Simulation summary

We ran dielectric-dependent PBE0 on amorphous Hf0.9Ta0.1O1.49N0.37 on GaN (remark: a learned potential made the glass) and found that its computed energy gap of the insulator is 4.579 eV.